[hybrid DFT (HSE06)] Mo adatom on free-standing monolayer 2H-WSe₂ (remark: the same atoms are lower as another defect; not checked against measurements): binding energy of the free neutral atom to the sheet (positive if bound) = 0.33 eV
[hybrid DFT (HSE06)] Hf adatom defect in free-standing monolayer h-BN (remark: not checked against measurements): binding energy of the free neutral atom to the sheet (positive if bound) = 0.32 eV